Crystal; Space group; Case; Theory; Remark; Result
hydrogen-terminated silicon (111) with one Si-H bond per top-layer atom; -; etch step (*Si)SiH2Cl → *SiCl + SiH2(g) (SiH2 leaving), 1.15 nm² cell; HSE06-D3(BJ)//r²SCAN+rVV10 with a CCSD(T) cluster correction; r2SCAN+rVV10 missed its lab check on desorption; energy change on reaction to the separated products 2.78 eV
gas-phase oxidative addition Rh(MeCp) + HI → RhH(MeCp)I; -; -; ωB97M-V//ωB97X-D3(BJ); this method missed its lab check on transition metals' reaction enthalpies; "enthalpy of reaction at 298 K -221.9 kJ mol⁻¹; ΔGr at 1 bar and 100 °C -163.4 kJ mol⁻¹; ΔGr at 1 bar and 200 °C -147.1 kJ mol⁻¹; ΔGr at 1 bar and 300 °C -130.7 kJ mol⁻¹; ΔGr at 1 bar and 400 °C -114.4 kJ mol⁻¹"
defect complex of Mg_In and H near the interface of amorphous HfO2 on amorphous In2O3; -; 3.0 Å into the amorphous In2O3 from interface 1; HISS; "one site in one model; includes a wider rearrangement of the stack; its depth differs with its charge; not checked against measurements"; "E_bind of H (isolated-atom reference, positive = stable against loss of the atom), EF at the amorphous In2O3 VBM 6.91 eV; detachment energy of hydrogen as a free atom when the Fermi level lies at midgap of amorphous In2O3 5.43 eV"
a free-standing (101) film of 8 cation layers cut from polar orthorhombic (Pca21) HfO2; -; polar axis c, with 3 HF taken up on each face per 36 Å² cell; r²SCAN+rVV10; "not checked against measurements; it may have no barrier to the lower form; only metastable"; separation of cation layers 7 and 8 (layer 1 at the face with positive polarization charge) 1.917 angstrom
amorphous 3:1:1 indium-gallium-zinc oxide; -; O atom (neighbours Ga at 1.87 Å (which has 4 O), In at 2.13 Å (5 O), In at 2.16 Å (5 O)), defect-free, quenched sample 4, 1 eV broadening, energy scale calibrated to ZnO's measured peak; LAK with a full core hole on r²SCAN geometries; "not checked against measurements; a learned potential made the glass"; "O K-edge σ_abs at peak 1 of 3 1.09 Mb; σ_peak (O K-edge, 2nd of 3 peaks) 0.48 Mb; σ_abs at the 3rd of 3 O K-edge peaks 0.46 Mb"
H2SO4 + Si(OH)(NHSiH3)3 reaction leading to SiH3(NH2) + Si(OH)(NHSiH3)2(OS(O)2(OH)) in an aqueous medium; -; undissociated molecules at 1 mol/L in pure water, no explicit solvent; ωB97M-V/C-PCM//B3LYP-D4; checked against only a few measurements; G(products) − G(reactants) at 25 °C -48.5 kJ mol⁻¹
a-InGaZnO4 cooled at a rate of 270 × 10¹² K/s; -; "In atom (with a share of the trapped electrons; neighbours O at 2.10, 2.11, 2.17 and 2.18 Å; nearest metal In at 2.86 Å; 2.38 Å from the defect) at an O vacancy holding one H (charge -1; as H on metal; the missing O was bonded to 2 In and 1 Ga; nearest metals In at 1.8 Å, Ga at 2.1 Å, In at 2.4 Å, In at 3.5 Å and Ga at 3.5 Å)"; LAK ΔSCF on r²SCAN geometries; "not checked against measurements; a learned potential made the glass; it may ionize in a larger cell; metals trap two of the electrons, and in HSE06 such forms are almost never as stable as charge +1; without the cell's charged background, about 0.2 eV higher per unit of positive charge"; EB(In 3d) − ⟨EB(In 3d, defect-free film)⟩ -0.68 eV
RuTaTe4; Pmn21; r2SCAN structure, axes a < b < c; r²SCAN + Boltzmann transport with a constant mean free path; "this method missed its lab check; without dispersion, so weakly bound layers or chains may lie too far apart; a component's sign depends on the scattering that is assumed; so anisotropic that a polycrystal's value can lie far from the mean"; "normal Hall coefficient at 295 K (low field along a, negative for n-type conduction) 46.2 ×10⁻¹⁰ m³/C; ordinary RH at 295 K (H ∥ b, low-field limit, negative if electron-like) 10.1 ×10⁻¹⁰ m³/C; low-field ordinary Hall coeff. (295 K, B ∥ c, n-type negative) -1.62 ×10⁻¹⁰ m³/C; direction-averaged initial slope dρ_H/dB of the ordinary Hall resistivity at 295 K (negative if electron-like) 18.3 ×10⁻¹⁰ m³/C"
LaScO3 in its perovskite form; -; (001) film at -1% biaxial strain, space group P21/m; r²SCAN+rVV10; not checked against measurements; "O character of the VBM 0.95; scandium character of the conduction-band-edge states 0.58; lanthanum character of the conduction-band-edge states 0.37"
polar orthorhombic (Pca21) Hf0.5Zr0.5O2 with Ge on 6.25% of the cation sites; -; (001) film at -2% biaxial strain, one quasi-random Hf15Zr15Ge2O64 cell; DFT-r2SCAN; not checked against measurements; "average low-frequency dielectric constant at constant strain 22.8; static relative permittivity εr along the film normal at constant strain 26.0; tr(ε∞)/3 4.84; static dielectric tensor component ε11 at fixed strain, with 1 along the long axis a 18.8; static dielectric tensor component ε22 at constant strain 23.6; static k value along the polar c axis at fixed strain 26.0"
pair of neutral Ti and W atoms in vacuum; -; lowest electronic state found, spin-unrestricted; scalar-relativistic CCSD(T); unlike r2SCAN's; twice the total spin projection (2S_z) at 1.5 Å 0.00
gaseous Hthd; -; name: 2,2,6,6-tetramethyl-3,5-heptanedione (enol); ωB97X-D3(BJ); -; "partial charge per CH3 group (Hirshfeld) 0.02 e; algebraically smallest Hirshfeld (stockholder) charge on an individual C atom not attached to H -0.01 e; highest Hirshfeld atomic charge of any C without C–H bonds 0.14 e; net charge on the OH group from Hirshfeld population analysis -0.03 e; net charge on the CH group from Hirshfeld population analysis -0.09 e; Hirshfeld charge of the O atom with no attached H -0.24 e"
α-cristobalite SiO2(101) with 4.9 single silanols per nm²; -; "Hf atom (in Cl3H2HfO3Si; bonded to 3 O, and to 2 O of the surface) of the adsorbed product of the step Hf-O-H* + SiCl4 → Hf-O-SiCl3* + HCl (earlier: HfCl4 binds at O-H and loses Cl as HCl, then H2O replaces the grafted group's Cl with OH, releasing HCl (three times)), coverage 0.61 per nm²"; r²SCAN ΔSCF on r²SCAN+rVV10 geometries; "not checked against measurements; the product may have lower forms; less sure for a transition metal in a compound"; "Hf 4f7/2 XPS peak shift in binding energy, referenced to Hf with 4 bonded Cl neighbours in HfCl4 vapour -1.28 eV; initial-state component of the Hf 4f7/2 binding energy shift with respect to Hf coordinated by 4 Cl atoms in gaseous HfCl4 -1.03 eV; final-state effect on the Hf 4f7/2 core-electron binding energy shift from Hf bonded to 4 Cl in gaseous HfCl4 -0.25 eV"
H2O* + I* -> HI* + OH* on Al/Rh-terminated RhAl (110); -; -; harmonic transition-state theory on rev-vdW-DF2; this method missed its lab check on barriers; "log10(kf/s⁻¹) at 200 °C, per site at unit coverages 0.0; log10(kf/s⁻¹) at 300 °C, per site at unit coverages 2.1; log10(kf/s⁻¹) at 400 °C, per site at unit coverages 3.6; 300 °C reverse rate constant per site at unit coverages, log10(k/s⁻¹) 11.9"
gaseous SeMe2⁺; -; doublet, cation of: dimethylselenium; ωB97X-D3(BJ); -; "distance from central Se to ligand C 1.914 angstrom; C–Se–C angle 100 °"
deposition of WSi2(s) from WF6(g) and 7/6 Si3H8(g), releasing 3/2 SiF4(g) and 14/3 H2(g); -; -; rev-vdW-DF2; this method missed its lab check, putting depositions too far uphill; "reaction energy without zero-point or thermal corrections -6.51 eV; ΔG at 200 °C with each gas at 1 bar -8.46 eV; ΔG at 300 °C with each gas at 1 bar -8.82 eV; ΔG at 400 °C with each gas at 1 bar -9.20 eV"
the reaction Ru(cyclo[C(CHCH3)CHCHCHCH])* → Ru* + cyclo[C(CHCH3)CHCHCHCH]* on Al-terminated RuAl(100) precovered with 7.4 Al per nm²; -; 1.07 nm² cell; harmonic transition-state theory on optB88-vdW//rev-vdW-DF2; "the same calculation in rev-vdW-DF2 missed its lab check on clean surfaces' barriers; a lower path, on which other bonds change too, may exist; only an estimate, as no saddle converged"; "base-10 logarithm of the forward reaction rate constant in s⁻¹ at 200 °C -6.7; base-10 logarithm of the forward reaction rate constant in s⁻¹ at 300 °C -3.2; base-10 logarithm of the forward reaction rate constant in s⁻¹ at 400 °C -0.8"
amorphous 4:2:3 indium-gallium-zinc oxide; -; "In atom (neighbours O at 2.07, 2.17, 2.18, 2.23, 2.26 and 2.35 Å; nearest metal Zn at 3.17 Å; 2.71 Å from the defect) at interstitial H (charge +1; as a hydroxyl; nearest metals In at 2.6 Å, In at 2.6 Å, In at 2.7 Å, Ga at 2.8 Å and In at 3.0 Å)"; HSE06 ΔSCF on r²SCAN geometries; "not checked against measurements; a learned potential made the glass; without the cell's charged background, about 0.2 eV higher per unit of positive charge"; EB(In 3d) − ⟨EB(In 3d, defect-free film)⟩ 0.28 eV
homogeneous gas reaction in which Ni(CO)3 oxidatively adds HCl to afford NiHCl(CO)3; -; -; r²SCAN-D4 on a saddle from the learned potential OrbMol-v2; "not checked against measurements; DFT didn't confirm this saddle"; saddle-point electronic energy on the singlet PES relative to the reactant asymptote 64.5 kJ mol⁻¹
amorphous Si3N4 surface with 4.3 NH2 nm⁻² and 4.3 NH nm⁻²; -; "reaction C2H2N3* + H2 → triazole + H* at a full inhibitor layer of 1,2,4-triazole (bound by triazole + NH2* → C2H2N3* + NH3; 3.4 per nm²), 1.16 nm² cell, gas at 10 Pa"; transition-state theory on HSE06-D3(BJ)//r²SCAN+rVV10; "r2SCAN+rVV10 missed its lab check on layers' densities and losses; its edge-sharing tetrahedra may be unusually reactive; one patch of a glass that a learned potential made; the loss may only thin the layer; the slab has a lower form"; "log₁₀ of the net reaction rate per surface site (s⁻¹) at 150 °C, side reactions ignored -31.8; log₁₀ of the net reaction rate per surface site (s⁻¹) at 250 °C, side reactions ignored -24.9; log₁₀ of the net reaction rate per surface site (s⁻¹) at 350 °C, side reactions ignored -20.2; log₁₀ of the net reaction rate per surface site (s⁻¹) at 450 °C, side reactions ignored -16.7"
Rh; Fm-3m; under a constant hydrostatic pressure of 8 GPa, in tension along [111], other stresses relaxed, stress and strain counted from the hydrostatic state; DFT-r2SCAN; "run without spin, though a magnetic state lies lower at the highest stress; past the first instability in r2SCAN"; "interatomic distance for the most elongated Rh–Rh neighbor pair under 25% tensile strain 3.098 angstrom; interatomic distance for the most elongated Rh–Rh neighbor pair under 27.5% tensile strain 3.144 angstrom"
zinc blende GeSi; F-43m; C_i, an ordered alloy, charge -1, spin 1/2, about Cs symmetry, nucleus: Si with 4 Ge at 2.38 to 2.40 Å, 5.74 Å from the atom with the most spin, mean of 4 alike; r²SCAN on HSE06 geometries; the isotropic part lacks core polarization; "²⁹Si isotropic hyperfine coupling constant -21.5 MHz; anisotropic ²⁹Si hyperfine constant b (A∥ = a + 2b) -1.40 MHz"
hydrogen-passivated Ge(100)-2×1 surface with one hydrogen atom on each dimer atom; -; etch step (*Ge)2(*GeH)GeH + HF(g) → (*Ge)(*GeH)GeHF + *GeH (HF breaking the Ge-Ge back bond), 1.28 nm² cell; transition-state theory on HSE06-D3(BJ)//r²SCAN+rVV10 with a ωB97M-V cluster correction; r2SCAN+rVV10 missed its lab check on barriers; "base-10 logarithm of the reaction rate in s⁻¹ per unoccupied site, starting from the gaseous reactant at 1 Torr and 25 °C -24.5; base-10 logarithm of the reaction rate in s⁻¹ per unoccupied site, starting from the gaseous reactant at 1 Torr and 250 °C -12.6; base-10 logarithm of the reaction rate in s⁻¹ per unoccupied site, starting from the gaseous reactant at 1 Torr and 600 °C -6.2; log10 of the rate constant in s⁻¹ for reaction from the adsorbed state at 25 °C -18.3; log10 of the rate constant in s⁻¹ for reaction from the adsorbed state at 250 °C -5.3"
one Zr atom on a substrate-free 1H-TaS2 single layer with an isolated S vacancy in the upper atomic plane of S; -; where it lands from above, in a periodic sheet of 47 atoms; rev-vdW-DF2; -; work function Φ from the vacuum level on the atom's side 5.27 eV